{"formula": "LaCN2Cl", "sg": "P21/m", "case": "+4.5% biaxial strain in the (001) plane", "xc": "DFT-PBEsol", "hole mass (harmonic mean over directions) [m_e]": 2.304, "energy relative to the unstrained cell [meV/atom]": 33.89, "mean in-plane stress, positive in tension [GPa]": 7.232}
{"formula": "cubic BiK₃", "sg": "Fm3̄m, #225", "case": "uniaxial strain ∥ [110]: +2%", "xc": "SevenNet-l3i5+D3(BJ) (machine-learned potential)", "energy relative to the unstrained cell [meV/atom]": 0.569, "uniaxial stress, positive in tension [GPa]": 0.244}
{"formula": "SnFe₂PbO₆", "sg": "R3, #146", "xc": "PET-OMat-S (machine-learned potential)", "bulk modulus [GPa]": 129}
{"formula": "Al₂Ag₂Sr", "sg": "I4/mmm, #139", "xc": "PET-OMAD-S (machine-learned potential)", "shear modulus (Hill average) [GPa]": 22.18, "Young's modulus (Hill average) [GPa]": 59.29, "elastic constant C11 [GPa]": 102.0, "elastic constant C12 [GPa]": 21.15, "elastic constant C13 [GPa]": 54.04, "elastic constant C33 [GPa]": 84.16}
{"formula": "CoMnSe", "sg": "F4̄3m, #216", "xc": "DFT-PBEsol", "volume [Å³/atom]": 14.1}
{"formula": "GaIn₂Se₂S", "case": "free-standing 2D crystal, uniaxial strain of +1.5% parallel to the shortest primitive vector", "xc": "HSE06@PBE", "calculated smallest direct gap [eV]": 2.374}
{"formula": "ZnPtO₂", "sg": "P4/nmm, #129", "xc": "rev-vdW-DF2", "volume [Å³/atom]": 12.4}
{"formula": "Ni₅PdFeMn", "sg": "Immm, #71", "case": "+2.4% biaxial (010) strain at constant perpendicular cell length", "xc": "MACE-MPA-0 (machine-learned potential)", "energy relative to the unstrained cell [meV/atom]": 18.19, "mean in-plane stress, positive in tension [GPa]": 9.466}
{"formula": "TaTi", "sg": "Cmmm, #65", "case": "-0.5% equibiaxial strain in (010)", "xc": "DFT (LDA)", "remark": "doubtful: it includes the strain energy of another functional's geometry", "energy relative to the unstrained cell [meV/atom]": -4.511}
{"formula": "FeCo2NiB4", "sg": "Pm", "case": "+2% biaxial strain in the (010) plane, other dimensions held", "xc": "DFT (LDA)", "mean distance to the nearest neighbour [Å]": 1.952, "shortest distance from Co to its first shell of neighbours [Å]": 2.046, "longest distance from Co to its first shell of neighbours [Å]": 2.150}
{"formula": "HfSn2", "sg": "P6222", "case": "+1.2% biaxial strain in the (0001) plane", "xc": "r²SCAN+SOC", "density of states within about 0.2 eV of the Fermi level [states/eV per atom]": 0.398, "mean in-plane stress, positive in tension [GPa]": 2.569}
{"formula": "Pb₃Si₅", "sg": "Pmm2, #25", "case": "-1% equibiaxial strain in (001)", "xc": "DFT-r2SCAN", "volume [Å³/atom]": 26.6}
{"formula": "Ni₃CrGe₂", "sg": "Pnma, #62", "xc": "DFT-PBE", "net magnetic moment [μB/atom]": 0.00}
{"formula": "beta-NiZn", "sg": "Pm-3m", "xc": "DFT-PBE", "density of states within about 0.2 eV of the Fermi level [states/eV per atom]": 0.603, "mean Fermi velocity [10⁵ m/s]": 4.703}
{"formula": "Ni₃PdRu₄Si₄", "sg": "Pm, #6", "xc": "DFT-r2SCAN", "lattice constant a [Å]": 5.234, "lattice constant b [Å]": 3.932, "lattice constant c [Å]": 7.247, "density [g/cm³]": 8.928, "mean distance to the nearest neighbour [Å]": 2.362, "β of the conventional cell [°]": 94.70}
{"formula": "GaInNSb", "sg": "Pmm2, #25", "xc": "DFT-PBE", "formation energy [eV/atom]": 0.13}
{"formula": "AlGaIn₂O₆", "sg": "P6̄m2, #187", "case": "+2.4% equibiaxial strain in (0001)", "xc": "DFT-PBEsol", "static dielectric constant": 12.3}
{"formula": "GaCuBr₄", "sg": "C2/m, #12", "xc": "DFT-r2SCAN", "calculated band gap [eV]": 0.55}
{"formula": "Zn₅CdO₆", "sg": "Pmm2, #25", "xc": "DFT-PBE", "mean electron effective mass [m_e]": 0.08}
{"formula": "SnCdSSe", "sg": "Pmm2", "xc": "PW91", "remark": "doubtful", "mean electron effective mass [m_e]": 0.33}
{"formula": "antifluorite Na₂O", "case": "+1.5% [001]/[110] shear strain", "xc": "r²SCAN+D3(BJ)", "mean electron effective mass [m_e]": 0.37}
{"formula": "TaYO₄", "sg": "P4̄m2, #115", "measured": "TaYO4 (M fergusonite (monoclinic)): highest zone-centre phonon = 825 cm⁻¹ (Raman-active modes only, Raman spectroscopy)", "xc": "MACE-MPA-0 (machine-learned potential)", "remark": "without LO-TO splitting", "highest zone-center phonon frequency [cm-1]": 655}
{"formula": "Al8P3As5", "sg": "Amm2", "xc": "DFT-PBEsol", "formation energy [eV/atom]": -0.48}
{"formula": "TlSbSTe", "sg": "Pmm2, #25", "xc": "rVV10", "formation energy [eV/atom]": -0.15}